Simulation summary

| compound | space group | theory | result |
|---|---|---|---|
| FeCuAl2 | P4/mmm | r2SCAN meta-GGA | mass per unit volume 5.81 g/cm^3; signed distance to the hull of all other phases (positive above) -4 meV/atom; cohesion energy 4.19 eV/atom; density of states at the Fermi energy 0.27 per eV per atom |
| Ag$_{2}$TaSbO$_{6}$ | Imma, #74 | r2SCAN meta-GGA | mass per unit volume 7.34 g/cm^3; signed distance to the hull of all other phases (positive above) 25 meV/atom; cohesion energy 4.99 eV/atom |
| Sc2W | Fd-3m | r2SCAN meta-GGA | mass per unit volume 7.23 g/cm^3; signed distance to the hull of all other phases (positive above) 404 meV/atom; cohesion energy 4.94 eV/atom; density of states at the Fermi energy 1.14 per eV per atom |
| Cs3Au3Bi2 | Ibam | r2SCAN meta-GGA | mass per unit volume 6.91 g/cm^3; signed distance to the hull of all other phases (positive above) 58 meV/atom; cohesion energy 2.52 eV/atom |
| AgTiNbO$_{5}$ | P$\bar{1}$, #2 | r2SCAN meta-GGA | mass per unit volume 5.01 g/cm^3; signed distance to the hull of all other phases (positive above) 12 meV/atom; cohesion energy 6.07 eV/atom |
| TiO(CO$_{3}$) | Imma, #74 | r²SCAN+rVV10 | mass per unit volume 2.91 g/cm^3; signed distance to the hull of all other phases (positive above) 53 meV/atom; cohesion energy 6.33 eV/atom |
| Ga$_{2}$O$_{2}$(SeO$_{3}$) | C2/m, #12 | r²SCAN+rVV10 | mass per unit volume 5.11 g/cm^3; signed distance to the hull of all other phases (positive above) 15 meV/atom; cohesion energy 4.49 eV/atom |
| CdTh$_{5}$S$_{4}$ | R$\bar{3}$m, #166 | r2SCAN meta-GGA | mass per unit volume 9.23 g/cm^3; signed distance to the hull of all other phases (positive above) 73 meV/atom; cohesion energy 5.85 eV/atom; density of states at the Fermi energy 0.77 per eV per atom |
| Nb$_{4}$Mn$_{3}$Be$_{5}$ | P$\bar{6}$m2, #187 | r2SCAN meta-GGA | mass per unit volume 6.46 g/cm^3; cohesion energy 4.66 eV/atom; density of states at the Fermi energy 0.59 per eV per atom |
| Ca$_{3}$RhBi$_{3}$ | C2/m, #12 | r²SCAN+rVV10 | mass per unit volume 6.62 g/cm^3; signed distance to the hull of all other phases (positive above) 85 meV/atom; cohesion energy 3.63 eV/atom; density of states at the Fermi energy 0.43 per eV per atom |
| Ti$_{5}$B$_{8}$C | R$\bar{3}$m, #166 | r2SCAN meta-GGA | mass per unit volume 4.58 g/cm^3; signed distance to the hull of all other phases (positive above) 5 meV/atom; cohesion energy 6.85 eV/atom; density of states at the Fermi energy 0.12 per eV per atom |
| Mg$_{6}$Bi$_{3}$As | Ia$\bar{3}$, #206 | r2SCAN meta-GGA | mass per unit volume 4.83 g/cm^3; signed distance to the hull of all other phases (positive above) 25 meV/atom; cohesion energy 2.41 eV/atom |
| ReFeNi$_{2}$ | Pmma, #51 | r2SCAN meta-GGA | mass per unit volume 12.62 g/cm^3; signed distance to the hull of all other phases (positive above) 140 meV/atom; cohesion energy 5.36 eV/atom; density of states at the Fermi energy 0.80 per eV per atom |
| Ca$_{2}$CuSnGeAs | P2$_{1}$/m, #11 | r2SCAN meta-GGA | mass per unit volume 4.57 g/cm^3; signed distance to the hull of all other phases (positive above) 122 meV/atom; cohesion energy 3.64 eV/atom; density of states at the Fermi energy 0.11 per eV per atom |
| Sr$_{2}$VO$_{4}$F | Pna2$_{1}$, #33 | r2SCAN meta-GGA | mass per unit volume 4.12 g/cm^3; signed distance to the hull of all other phases (positive above) 63 meV/atom; cohesion energy 5.86 eV/atom |
| La$_{3}$Y$_{2}$Si$_{5}$ | P6$_{3}$/mmc, #194 | r2SCAN meta-GGA | mass per unit volume 4.34 g/cm^3; signed distance to the hull of all other phases (positive above) 290 meV/atom; cohesion energy 4.89 eV/atom; density of states at the Fermi energy 0.92 per eV per atom |